Relaxed structures from a DFT study of interstitial Pd in Zn2SnO4 (P4122)

They can include metastable forms and reference structures, such as a clean host or a free molecule. Learned potentials proposed many of the starting structures, and made any amorphous part.

A periodic cell (O64PdSn16Zn32, charge +3, net moment 1 μB), relaxed in HSE06 with forces of up to 0.21 eV/Å left:
113
Lattice="6.133 6.133 -8.6148 6.133 -6.133 -8.6148 -6.133 6.133 -8.6148" pbc="T T T"
Zn 4.71 6.136 -23.718
Zn 6.137 4.804 -21.666
O 4.571 3.262 -21.642
O 4.538 6.043 -21.607
O 7.683 3.257 -21.43
Zn 4.553 7.655 -20.45
O 6.083 1.726 -19.477
O 3.012 4.418 -19.517
Pd 4.519 3.079 -19.39
Sn 7.662 3.076 -19.39
O 9.035 1.554 -19.312
O 3.014 1.739 -19.263
O 6.085 4.429 -19.3
O 2.894 7.721 -19.286
Zn 5.372 4.749 -17.463
O 7.663 0.081 -17.324
O 1.547 2.92 -17.329
O 7.683 2.897 -17.35
O 1.538 6.246 -17.272
O 1.511 9.056 -17.319
O 4.537 0.109 -17.175
O 10.664 0.059 -17.199
Sn 3.007 1.429 -17.191
Sn 9.187 1.422 -17.232
Sn 3.027 7.63 -17.224
Zn 6.136 1.349 -17.118
O 4.571 2.892 -17.139
O 4.575 6.385 -17.081
Zn 1.546 4.579 -16.187
Zn 1.536 10.715 -16.188
O 5.962 4.579 -15.375
O 3.166 1.605 -15.153
O 9.296 1.562 -15.184
Zn -1.385 6.053 -15.158
O 3.196 7.777 -15.163
Zn 4.711 0.018 -15.064
O -0.091 1.536 -15.148
O 6.026 1.594 -15.081
Sn -1.457 3.023 -15.089
O -0.076 4.502 -15.064
O -0.107 10.691 -15.086
O 3.162 -1.541 -14.984
O 6.042 -1.515 -15.018
Sn 4.644 3.063 -15.025
O 3.177 4.558 -14.982
Zn 4.747 6.234 -15.007
O -0.171 7.707 -14.788
Zn 1.505 1.57 -14.001
Zn 7.67 1.572 -13.98
Zn 1.661 7.729 -14.005
O -1.558 5.901 -13.083
O 4.511 -2.896 -13.004
Sn 9.14 -1.409 -12.974
O 4.531 -0.038 -12.967
O -1.636 3.145 -13.034
O 4.557 3.27 -13.005
Zn -0.014 4.606 -12.957
O 4.543 6.072 -12.986
Sn 3.055 -1.402 -12.936
Zn 6.102 -1.353 -12.919
Sn 3.022 4.726 -12.938
O 7.68 -2.9 -12.837
O 1.53 -0.06 -12.843
O 7.684 -0.044 -12.829
O 1.573 3.21 -12.836
O 7.644 3.23 -12.848
Zn 6.083 4.762 -12.837
O 1.516 6.103 -12.843
Zn -0.766 7.538 -12.699
Zn 4.555 1.586 -11.853
O 2.902 -1.534 -10.855
O 2.915 4.55 -10.879
O -3.24 4.563 -10.88
Sn 7.51 -3.056 -10.776
O 6.208 -1.529 -10.805
Zn 7.492 0.05 -10.763
Zn 1.403 0.071 -10.801
O 6.177 1.594 -10.751
Sn 1.422 3.077 -10.776
Sn 7.553 3.076 -10.776
O 0.059 4.575 -10.833
O 6.177 4.557 -10.8
Zn 1.406 6.08 -10.751
O 6.209 -4.583 -10.746
O 0.059 1.578 -10.717
O 2.914 1.602 -10.672
Zn 4.582 -1.555 -9.681
Zn -1.581 4.631 -9.717
Zn 4.555 4.567 -9.698
O 1.514 0.049 -8.708
Zn 6.081 1.389 -8.716
O 1.573 2.943 -8.715
O -4.583 6.199 -8.725
Zn 6.102 -4.758 -8.632
O 4.541 0.08 -8.565
Sn 3.022 1.427 -8.612
Zn -0.015 1.548 -8.593
O 4.511 -3.217 -8.546
O 4.558 2.882 -8.547
O -1.637 3.009 -8.516
Zn 1.505 4.584 -7.551
Zn 1.662 -1.576 -7.545
O 3.177 1.594 -6.569
O -0.077 1.652 -6.486
Sn -1.459 3.133 -6.459
Sn 4.644 3.087 -6.527
O 3.196 -1.623 -6.387
O 3.167 4.547 -6.398
Zn 1.546 1.574 -5.364
Sn 3.028 -1.478 -4.327
O 1.539 -0.093 -4.279
Zn -1.551 1.575 -3.256
Zn 1.355 -0.031 -2.175

A periodic cell (O64PdSn16Zn32, charge +2, net moment 2 μB), relaxed in HSE06 with forces of up to 0.15 eV/Å left:
113
Lattice="6.133 6.133 -8.6148 6.133 -6.133 -8.6148 -6.133 6.133 -8.6148" pbc="T T T"
Zn 4.747 6.107 -23.77
O 6.053 4.573 -23.627
O 4.548 3.208 -21.63
Zn 6.225 4.721 -21.606
O 7.766 3.167 -21.463
O 4.568 6.008 -21.25
O 2.911 4.57 -19.47
O 6.369 4.589 -19.538
Sn 7.61 3.033 -19.394
O 9.07 1.549 -19.289
O 2.908 1.575 -19.251
O 6.218 1.565 -19.344
O 2.912 7.737 -19.276
Zn 4.805 5.552 -19.207
O 4.561 6.268 -17.365
O 7.7 0.059 -17.285
O 7.725 2.919 -17.328
O 1.664 2.998 -17.298
Pd 3.317 4.51 -17.335
O 1.664 6.159 -17.254
O 1.553 9.071 -17.306
O 4.571 0.027 -17.164
O 1.533 0.073 -17.245
O 10.674 0.059 -17.197
Sn 3.069 1.363 -17.191
Zn 6.135 1.373 -17.244
Sn 9.182 1.428 -17.232
Sn 3.063 7.677 -17.219
O 4.559 2.817 -17.066
Zn 7.638 4.571 -16.173
Zn 1.308 4.653 -15.947
O 3.249 7.671 -15.18
Zn 4.781 -0.041 -15.071
O 3.2 1.535 -15.134
O 6.09 1.524 -15.109
O 9.336 1.522 -15.147
O -0.118 1.569 -15.092
Sn -1.522 3.045 -15.053
O -0.063 7.689 -15.133
Sn -1.429 9.185 -15.068
O 9.378 -1.546 -14.982
Sn 4.72 2.982 -15.015
O 3.199 4.526 -15.035
O 6.012 4.548 -15.028
Zn 4.779 6.146 -14.999
Zn -1.476 6.161 -15.037
O -0.212 4.576 -14.926
Zn 1.548 1.536 -13.999
Zn 7.69 1.541 -13.979
Zn 1.571 7.671 -14.001
O 4.589 -2.962 -13.017
Sn 9.186 -1.469 -12.953
O 4.594 -0.095 -12.968
O -1.635 3.247 -13.007
O 4.53 3.186 -12.993
O 4.534 6.037 -12.959
Sn 3.108 -1.471 -12.928
Zn 6.142 -1.406 -12.914
O 1.632 -0.087 -12.9
O 7.719 -0.091 -12.868
Sn 3.046 4.666 -12.914
Zn 6.111 4.737 -12.906
Zn -0.057 4.793 -12.864
O 1.563 6.034 -12.902
O -1.632 6.091 -12.946
O 7.729 -2.951 -12.82
O 1.572 3.188 -12.84
O 7.688 3.198 -12.821
Zn 4.581 1.521 -11.841
Zn -1.581 1.733 -11.849
Zn -1.567 7.712 -11.806
Zn 4.57 7.669 -11.832
O 2.987 -1.625 -10.871
O 2.908 4.534 -10.863
Sn 7.551 -3.108 -10.777
O 6.222 -1.591 -10.797
Zn 1.553 -0.003 -10.795
Zn 7.474 0.009 -10.806
Sn 1.437 3.048 -10.781
Sn 7.543 3.076 -10.767
O -3.233 4.55 -10.849
O 0.063 4.536 -10.824
O 6.18 4.556 -10.811
Zn 1.386 6.117 -10.765
O 6.186 -4.573 -10.674
O 0.062 1.533 -10.727
O 2.941 1.577 -10.674
O 6.201 1.559 -10.688
Zn 4.586 -1.572 -9.674
Zn -1.559 4.58 -9.705
Zn 4.551 4.563 -9.698
O 1.588 0.073 -8.675
O 1.591 2.923 -8.717
Zn 6.096 -4.761 -8.595
Zn 0.061 1.427 -8.593
Sn 3.08 1.44 -8.609
Zn 6.121 1.386 -8.606
O 4.552 -3.222 -8.496
O 4.575 0.064 -8.546
O -1.558 2.945 -8.52
O 4.549 2.928 -8.509
Zn 1.562 4.579 -7.552
Zn -4.567 4.581 -7.508
O -0.061 1.543 -6.53
O 3.196 1.595 -6.548
Sn -1.41 3.053 -6.457
O 3.138 -1.599 -6.355
O -2.906 4.511 -6.372
O -0.036 4.528 -6.398
Zn 1.556 1.54 -5.382
Sn 3.012 -1.411 -4.298
O 1.519 -0.06 -4.238
Zn 1.358 -0.016 -2.13

A periodic cell (O64PdSn16Zn32, charge +1, net moment 1 μB), relaxed in HSE06 with forces of up to 0.15 eV/Å left:
113
Lattice="6.133 6.133 -8.6148 6.133 -6.133 -8.6148 -6.133 6.133 -8.6148" pbc="T T T"
O 4.144 6.321 -21.644
Zn 6.119 4.099 -21.54
O 7.807 3.151 -21.449
O 2.926 4.535 -19.495
O 6.24 4.518 -19.497
O 6.232 1.581 -19.372
Sn 7.646 3.038 -19.356
O 2.924 1.569 -19.303
O 9.099 1.57 -19.293
O 2.835 7.723 -19.254
Zn 4.582 4.578 -18.337
O 1.586 0.067 -17.266
O 7.714 0.069 -17.308
Sn 3.092 1.432 -17.264
O 1.605 2.916 -17.314
O 7.74 2.932 -17.324
O 1.537 6.201 -17.276
O 1.539 9.066 -17.301
O 4.583 0.07 -17.204
O 10.695 0.053 -17.18
Zn 0.012 1.37 -17.229
Zn 6.148 1.385 -17.246
Sn 9.21 1.434 -17.242
O 4.58 2.935 -17.178
O 4.535 6.202 -17.212
Sn 3.026 7.565 -17.216
Zn 1.552 4.577 -16.167
Zn 1.532 10.711 -16.14
O 3.288 1.593 -15.228
O 6.095 1.59 -15.157
O 9.322 1.597 -15.201
O 3.196 7.702 -15.177
Zn 10.764 -0.052 -15.145
Zn 4.802 0.009 -15.084
O -0.06 1.557 -15.114
Sn -1.449 3.056 -15.074
Sn 4.737 3.087 -15.113
Zn -1.395 6.113 -15.085
Zn 4.744 6.131 -15.1
O -0.112 7.712 -15.109
O -0.075 4.543 -15.036
O 3.207 4.538 -14.999
O 6.077 4.584 -15.04
O -0.126 10.65 -14.982
Zn 1.719 1.781 -14.144
Zn 7.694 1.537 -13.982
Zn 1.558 7.625 -14.048
O 4.566 -2.947 -13.034
O 4.643 -0.089 -12.997
O -1.596 3.247 -13.016
O 4.545 3.2 -13.045
O -1.587 6.058 -12.983
O 4.566 6.066 -12.993
O -1.694 9.279 -13.032
Sn 3.133 -1.429 -12.936
Zn 6.123 -1.443 -12.93
Sn 9.113 -1.434 -12.933
O 7.609 -0.091 -12.867
Pd -0.004 0.333 -12.943
Sn 3.079 4.705 -12.934
Zn 6.126 4.745 -12.932
Zn -0.007 4.761 -12.933
O 1.574 6.061 -12.88
O 7.681 -2.95 -12.828
O 1.98 0.202 -12.841
O 7.707 3.198 -12.818
O 1.58 3.254 -12.849
Zn 4.556 1.539 -11.882
Zn -1.572 7.621 -11.816
Zn -1.727 1.768 -11.726
O 2.955 -1.592 -10.873
O -3.221 4.536 -10.865
O 2.917 4.549 -10.877
Sn 7.572 -3.075 -10.755
O 6.201 -1.594 -10.797
Zn 7.452 0.008 -10.78
O 0.051 1.553 -10.751
Sn 1.437 3.057 -10.79
Sn 7.516 3.084 -10.751
O 0.06 4.542 -10.828
O 6.176 4.582 -10.826
Zn 1.378 6.113 -10.78
O 6.209 -4.568 -10.707
Zn 1.471 -0.046 -10.721
O 2.931 1.6 -10.663
O 6.159 1.587 -10.709
Zn 4.601 -1.566 -9.665
Zn -1.567 4.575 -9.696
Zn 4.549 4.572 -9.717
O 1.557 0.054 -8.684
O 1.548 2.912 -8.729
O 4.537 0.068 -8.558
Zn -0.024 1.376 -8.63
Sn 3.043 1.435 -8.625
Zn 6.105 1.381 -8.618
O 4.569 -3.221 -8.52
O -1.618 2.915 -8.548
O 4.513 2.931 -8.542
Zn 1.514 4.567 -7.586
Zn 1.571 -1.559 -7.534
O 3.154 1.566 -6.572
O -0.092 1.569 -6.54
Sn 4.606 3.035 -6.511
Sn -1.456 3.062 -6.49
O -0.085 4.541 -6.452
O 3.203 -1.586 -6.373
O -2.944 4.537 -6.371
O 3.159 4.535 -6.379
Zn 1.512 1.544 -5.391
Sn 3.04 -1.432 -4.314
O 1.555 -0.069 -4.256
Zn -1.526 1.546 -3.244
Zn 1.375 -0.003 -2.149

A periodic cell (O64PdSn16Zn32), relaxed in HSE06 with forces of up to 0.15 eV/Å left:
113
Lattice="6.133 6.133 -8.6148 6.133 -6.133 -8.6148 -6.133 6.133 -8.6148" pbc="T T T"
Zn 4.691 6.134 -23.715
O 4.404 3.177 -21.632
O 4.438 6.153 -21.59
Zn 6.019 5.218 -21.171
O 2.911 4.561 -19.477
Sn 7.585 3.048 -19.355
O 2.915 1.612 -19.297
O 6.192 1.583 -19.335
O 6.223 4.567 -19.345
O 2.905 7.715 -19.286
O 9.062 1.56 -19.241
Zn 4.532 4.577 -18.277
O 1.577 0.122 -17.33
O 7.679 0.079 -17.273
O 1.571 2.944 -17.314
O 7.701 2.938 -17.301
O 1.564 6.206 -17.262
O 1.597 9.056 -17.341
O 4.548 0.094 -17.203
O 10.659 0.102 -17.207
Zn 6.12 1.392 -17.234
Sn 9.173 1.448 -17.211
Sn 3.067 1.475 -17.246
O 4.544 6.201 -17.179
Sn 3.06 7.573 -17.231
O 4.545 2.947 -17.126
Zn 1.537 4.574 -16.143
Zn 7.664 4.569 -16.122
O -0.245 10.739 -15.526
O 3.192 1.601 -15.183
O 9.313 1.586 -15.156
O -0.153 7.615 -15.176
O 3.217 7.702 -15.181
Zn 4.779 0.001 -15.09
O -0.091 1.555 -15.105
O 6.048 1.584 -15.126
Sn -1.454 3.053 -15.06
Sn 4.676 3.07 -15.06
Zn -1.441 6.085 -15.085
Zn 4.726 6.134 -15.062
Sn -1.519 9.173 -15.074
O 9.295 -1.572 -14.982
O 3.316 -1.516 -15.018
O -0.085 4.539 -15.011
O 3.185 4.548 -14.96
O 6.038 4.564 -15.005
Zn 1.556 7.452 -14.095
Pd 0.875 9.874 -14.124
Zn 1.562 1.585 -14.012
Zn 7.666 1.553 -13.987
O 4.61 -2.888 -13.016
O 4.573 -0.046 -12.958
O -1.599 3.219 -13.002
O 4.546 3.193 -12.998
O -1.593 6.055 -12.96
O 4.529 6.065 -12.954
Sn 9.137 -1.451 -12.931
Sn 3.094 -1.409 -12.914
Zn 6.118 -1.383 -12.916
O 7.671 -0.065 -12.86
Zn -0.029 4.726 -12.905
Sn 3.067 4.661 -12.889
Zn 6.108 4.759 -12.905
O 7.656 -2.926 -12.817
O 1.65 0.051 -12.761
O 1.575 3.192 -12.814
O 7.701 3.205 -12.825
O 1.55 5.993 -12.85
O 1.96 9.026 -12.695
Zn -1.574 7.696 -11.852
Zn -1.601 1.642 -11.796
Zn 4.565 1.555 -11.818
Zn 4.534 7.718 -11.847
O -3.216 4.543 -10.852
Sn 7.547 -3.059 -10.758
O 2.924 -1.573 -10.846
O 6.193 -1.56 -10.79
Zn 7.503 -0.002 -10.754
Sn 1.423 3.05 -10.761
Sn 7.553 3.067 -10.773
O 0.061 4.548 -10.807
O 2.915 4.529 -10.838
O 6.19 4.561 -10.803
Zn 1.377 6.128 -10.752
O 6.178 -4.545 -10.717
Zn 1.506 0.004 -10.667
O 0.06 1.542 -10.724
O 6.192 1.572 -10.699
O 2.924 1.586 -10.645
Zn 4.574 -1.569 -9.671
Zn -1.56 4.587 -9.687
Zn 4.573 4.571 -9.643
O 1.541 2.914 -8.704
Zn 6.106 -4.75 -8.614
O 4.512 0.048 -8.564
O 1.55 0.065 -8.625
Zn -0.024 1.379 -8.614
Sn 3.036 1.435 -8.59
Zn 6.092 1.364 -8.621
O 4.535 -3.201 -8.498
O -1.59 2.929 -8.527
O 4.486 2.892 -8.532
Zn -4.455 4.624 -7.711
Zn 1.54 4.577 -7.561
O -0.089 1.562 -6.509
O 3.14 1.572 -6.54
Sn -1.42 3.076 -6.462
O -0.045 4.563 -6.421
O 3.184 -1.593 -6.35
Zn 1.515 1.563 -5.361
Sn 3.043 -1.433 -4.292
O 1.548 -0.07 -4.245
Zn 1.351 0.022 -2.168

A periodic cell (O64PdSn16Zn32, charge +2), relaxed in HSE06 with forces of up to 0.18 eV/Å left:
113
Lattice="6.133 6.133 -8.6148 6.133 -6.133 -8.6148 -6.133 6.133 -8.6148" pbc="T T T"
Zn 4.785 6.134 -23.716
O 4.549 3.202 -21.693
Zn 6.208 4.725 -21.65
O 7.766 3.176 -21.464
O 4.569 6.022 -21.532
O 2.901 4.622 -19.717
O 6.351 4.597 -19.584
Sn 7.621 3.049 -19.396
O 2.94 1.593 -19.289
O 6.199 1.609 -19.322
O 9.075 1.569 -19.28
O 2.914 7.69 -19.293
Zn 4.685 5.235 -19.124
O 1.76 3.073 -17.375
O 1.553 0.109 -17.258
O 7.691 0.086 -17.278
O 7.713 2.931 -17.33
Pd 3.165 4.528 -17.274
O 4.489 6.123 -17.325
O 1.567 9.025 -17.31
O 4.581 0.095 -17.18
O 10.687 0.074 -17.174
Sn 3.074 1.416 -17.217
Zn 6.149 1.431 -17.226
Sn 9.192 1.436 -17.228
O 1.731 6.072 -17.228
Sn 3.077 7.64 -17.234
O 4.466 2.997 -17.044
Zn 7.622 4.56 -16.141
Zn 1.444 4.907 -15.596
O 6.045 1.591 -15.15
O 9.329 1.558 -15.166
O -0.032 7.647 -15.157
O 3.238 7.664 -15.176
Zn 4.779 -0.014 -15.087
O -0.078 1.608 -15.129
O 3.188 1.583 -15.146
Sn -1.503 3.055 -15.062
Sn -1.399 9.162 -15.11
O -0.059 10.683 -15.069
Sn 4.665 3.045 -14.966
O 6.002 4.569 -14.98
Zn -1.491 6.151 -15.024
O -0.211 4.594 -14.891
Zn 4.736 6.153 -14.89
O 3.199 4.593 -14.758
Zn 1.552 1.575 -13.984
Zn 7.668 1.585 -14.032
Zn 1.572 7.674 -13.963
Sn 9.157 -1.457 -13.114
O 4.578 -2.952 -13.031
Sn 3.101 -1.458 -12.953
Zn 6.127 -1.412 -12.956
O 4.584 -0.087 -12.994
O 7.68 -0.077 -13
O -1.628 3.207 -13.003
O 7.702 -2.965 -12.904
O 1.621 -0.081 -12.926
O 4.558 3.177 -12.92
Zn 6.131 4.729 -12.871
O -1.617 6.068 -12.926
O 1.571 3.198 -12.768
O 7.694 3.194 -12.809
Zn -0.056 4.757 -12.82
O 1.56 6.039 -12.835
O 4.573 6.056 -12.839
Sn 3.085 4.683 -12.742
Zn -1.568 1.609 -11.891
Zn 4.58 1.502 -11.825
Zn -1.555 7.723 -11.848
O 2.987 -1.613 -10.889
Zn 7.519 0.017 -10.933
Sn 7.604 -3.08 -10.85
O 6.25 -1.577 -10.85
Zn 1.515 0.005 -10.821
Sn 7.556 3.058 -10.761
O -3.224 4.531 -10.828
O 0.051 4.536 -10.774
O 6.202 4.549 -10.766
O 6.227 -4.535 -10.658
O 0.035 1.5 -10.7
O 6.224 1.525 -10.688
O 2.924 1.554 -10.67
Sn 1.398 3.023 -10.733
O 2.892 4.515 -10.741
Zn 1.332 6.134 -10.726
Zn 4.626 -1.58 -9.699
Zn -1.574 4.59 -9.675
Zn 4.579 4.561 -9.639
O 1.575 0.036 -8.672
O 1.575 2.874 -8.694
Zn 6.093 -4.749 -8.608
O 4.58 0.039 -8.559
Zn 0.042 1.342 -8.583
Zn 6.114 1.347 -8.635
Sn 3.072 1.399 -8.615
O 4.557 -3.21 -8.505
O -1.556 2.899 -8.53
O 4.56 2.879 -8.534
Zn 1.544 4.567 -7.601
Zn -4.554 4.586 -7.546
O 3.213 1.56 -6.56
O -0.084 1.517 -6.534
Sn -1.414 3.049 -6.466
O -0.06 4.537 -6.45
O 3.242 4.532 -6.492
O -2.905 4.514 -6.4
O 3.143 -1.604 -6.341
Zn 1.557 1.506 -5.403
Sn 3.032 -1.437 -4.278
O 1.545 -0.075 -4.224
Zn -1.535 1.583 -3.179
Zn 1.372 -0.005 -2.131

A periodic cell (O64PdSn16Zn32, charge +4), relaxed in DD-RSH-CAM with forces of up to 0.10 eV/Å left:
113
Lattice="6.133 6.133 -8.6148 6.133 -6.133 -8.6148 -6.133 6.133 -8.6148" pbc="T T T"
Zn 4.704 6.128 -23.703
Zn 6.145 4.814 -21.629
O 4.535 6.026 -21.591
O 4.554 3.235 -21.378
O 7.689 3.265 -21.409
Zn 4.56 7.657 -20.437
O 6.045 1.773 -19.469
O 3.05 4.38 -19.489
Pd 4.522 3.08 -19.388
Sn 7.673 3.077 -19.39
O 9.023 1.553 -19.307
O 3.052 1.778 -19.292
O 6.048 4.385 -19.307
O 2.887 7.73 -19.27
Zn 5.405 4.827 -17.48
O 1.556 2.903 -17.354
O 4.553 2.921 -17.397
O 7.691 2.889 -17.37
O 7.681 0.079 -17.32
O 1.532 6.271 -17.268
O 1.507 9.064 -17.325
O 4.533 0.128 -17.191
O 10.657 0.059 -17.183
Zn 6.144 1.338 -17.156
Sn 3.006 1.422 -17.233
Sn 9.19 1.422 -17.234
Sn 3.017 7.651 -17.219
O 4.566 6.429 -17.078
Zn 1.529 4.583 -16.201
Zn 1.525 10.714 -16.174
O 5.922 4.562 -15.479
O 9.297 1.554 -15.196
O 3.191 1.658 -15.226
O 3.189 7.799 -15.169
Zn 4.704 0.025 -15.079
O -0.104 1.531 -15.15
O 6.001 1.629 -15.142
Sn -1.465 3.013 -15.086
O -0.091 4.484 -15.068
Zn -1.399 6.033 -15.141
Sn -1.495 9.201 -15.127
O 3.163 -1.534 -14.97
O 6.028 -1.511 -15.016
Sn 4.639 3.084 -15.042
O 3.18 4.548 -14.994
Zn 4.734 6.255 -15.023
O -0.133 10.657 -15.026
O -0.213 7.725 -14.682
Zn 1.504 1.576 -14.015
Zn 7.658 1.572 -13.993
Zn 1.673 7.738 -13.991
O -1.566 5.858 -13.085
O 4.504 -2.886 -13.014
O 4.524 -0.039 -12.983
O -1.644 3.132 -13.044
O 4.558 3.28 -13.041
Zn -0.02 4.572 -12.953
Sn 3.016 4.72 -12.952
O 4.533 6.056 -13.008
Sn 3.057 -1.402 -12.931
Zn 6.099 -1.355 -12.922
Sn 9.14 -1.401 -12.934
O 7.689 -2.883 -12.812
O 1.547 -0.059 -12.846
O 7.688 -0.052 -12.82
O 1.588 3.209 -12.835
O 7.641 3.222 -12.841
Zn 6.069 4.751 -12.803
O 1.518 6.095 -12.841
Zn -0.734 7.462 -12.682
Zn 4.558 1.589 -11.864
O 2.891 -1.533 -10.859
O 2.93 4.538 -10.9
O -3.247 4.555 -10.896
O 6.226 -4.583 -10.755
Sn 7.507 -3.056 -10.776
O 6.226 -1.529 -10.797
Zn 1.465 0.104 -10.806
Zn 7.473 0.072 -10.758
O 6.182 1.612 -10.761
Sn 1.443 3.077 -10.777
Sn 7.565 3.076 -10.776
O 6.182 4.54 -10.793
O 0.091 4.568 -10.83
O 0.09 1.586 -10.72
O 2.928 1.614 -10.651
Zn 1.471 6.046 -10.745
Zn 4.585 -1.548 -9.668
Zn -1.573 4.629 -9.73
Zn 4.56 4.564 -9.688
Zn 6.068 1.4 -8.753
O 1.516 0.057 -8.709
O 1.588 2.943 -8.718
O -4.578 6.205 -8.733
Zn 6.099 -4.756 -8.63
Sn 3.015 1.431 -8.599
Zn -0.021 1.583 -8.597
O 4.505 -3.227 -8.536
O 4.532 0.096 -8.543
O 4.559 2.872 -8.513
O -1.645 3.021 -8.507
Zn 1.674 -1.585 -7.558
Zn 1.503 4.576 -7.536
O 3.18 1.604 -6.557
O -0.091 1.67 -6.482
Sn -1.467 3.141 -6.464
O 3.191 -1.646 -6.381
O 3.192 4.494 -6.325
Zn 1.529 1.57 -5.35
Sn 3.018 -1.498 -4.332
O 1.533 -0.118 -4.283
Zn -1.548 1.568 -3.269
Zn 1.337 -0.052 -2.179

A periodic cell (O64PdSn16Zn32, charge +3, net moment 1 μB), relaxed in DD-RSH-CAM with forces of up to 0.13 eV/Å left:
113
Lattice="6.133 6.133 -8.6148 6.133 -6.133 -8.6148 -6.133 6.133 -8.6148" pbc="T T T"
Zn 4.699 6.133 -23.723
Zn 6.135 4.795 -21.669
O 4.56 3.259 -21.639
O 4.531 6.028 -21.611
O 7.685 3.255 -21.42
Zn 4.559 7.648 -20.45
O 6.078 1.749 -19.482
O 3.022 4.397 -19.534
Pd 4.516 3.079 -19.389
Sn 7.662 3.078 -19.39
O 9.026 1.565 -19.305
O 6.078 4.407 -19.296
O 2.894 7.73 -19.274
O 3.023 1.76 -19.248
Zn 5.363 4.758 -17.456
O 7.686 2.899 -17.361
O 1.558 0.082 -17.339
O 7.666 0.096 -17.322
O 1.554 2.921 -17.34
O 1.546 6.265 -17.272
O 1.527 9.061 -17.33
O 4.53 0.126 -17.17
O 10.657 0.075 -17.203
Sn 3.006 1.436 -17.193
Sn 9.183 1.428 -17.239
Sn 3.032 7.637 -17.224
Zn 6.134 1.358 -17.114
O 4.56 2.895 -17.141
O 4.574 6.402 -17.079
Zn 1.54 4.586 -16.186
Zn 1.532 10.723 -16.185
O 5.946 4.576 -15.392
O -0.109 1.541 -15.15
O 3.168 1.617 -15.167
O 9.298 1.571 -15.2
Zn -1.397 6.046 -15.152
O 3.195 7.787 -15.173
Zn 4.699 0.02 -15.059
O 6.01 1.604 -15.082
Sn -1.463 3.023 -15.089
O -0.091 4.493 -15.068
O -0.123 10.682 -15.085
O 3.164 -1.551 -14.965
O 6.024 -1.521 -15.016
Sn 4.638 3.068 -15.038
O 3.179 4.55 -14.972
Zn 4.735 6.24 -15.013
O -0.189 7.71 -14.772
Zn 1.499 1.566 -14.004
Zn 7.665 1.564 -13.982
Zn 1.66 7.72 -14.007
O -1.558 5.884 -13.085
O 4.5 -2.894 -13.015
Sn 9.139 -1.415 -12.974
O 4.524 -0.055 -12.963
O -1.641 3.143 -13.044
O 4.555 3.272 -13.024
Zn -0.013 4.596 -12.959
O 4.539 6.057 -12.99
Sn 3.05 -1.407 -12.926
Zn 6.104 -1.362 -12.917
Sn 3.025 4.719 -12.939
O 7.687 -2.9 -12.827
O 1.532 -0.075 -12.844
O 7.691 -0.061 -12.829
O 1.581 3.212 -12.827
O 7.66 3.225 -12.837
Zn 6.084 4.75 -12.828
O 1.523 6.088 -12.843
Zn -0.775 7.529 -12.706
Zn 4.561 1.581 -11.854
O 2.893 -1.544 -10.86
O 2.916 4.542 -10.891
O -3.239 4.556 -10.891
O 6.226 -4.575 -10.75
Sn 7.52 -3.056 -10.776
O 6.226 -1.538 -10.802
Zn 1.419 0.074 -10.8
Zn 7.499 0.053 -10.765
O 6.195 1.603 -10.753
Sn 1.431 3.076 -10.775
Sn 7.567 3.076 -10.776
O 6.194 4.549 -10.798
O 0.08 4.57 -10.83
Zn 1.422 6.078 -10.751
O 0.079 1.583 -10.721
O 2.915 1.61 -10.66
Zn 4.586 -1.547 -9.679
Zn -1.574 4.638 -9.716
Zn 4.562 4.571 -9.697
O 1.521 0.065 -8.707
Zn 6.083 1.402 -8.726
O 1.581 2.941 -8.723
Zn 6.103 -4.749 -8.634
O 4.539 0.096 -8.56
Sn 3.024 1.433 -8.612
Zn -0.014 1.558 -8.592
O 4.5 -3.219 -8.537
O 4.555 2.88 -8.527
O -1.641 3.01 -8.507
Zn 1.661 -1.568 -7.543
Zn 1.499 4.588 -7.548
O 3.18 1.603 -6.579
O -0.092 1.66 -6.482
Sn -1.464 3.13 -6.463
Sn 4.638 3.086 -6.513
O 3.196 -1.634 -6.377
O 3.168 4.536 -6.384
Zn 1.54 1.567 -5.365
Sn 3.032 -1.483 -4.326
O 1.546 -0.111 -4.279
Zn -1.547 1.568 -3.258
Zn 1.362 -0.034 -2.172
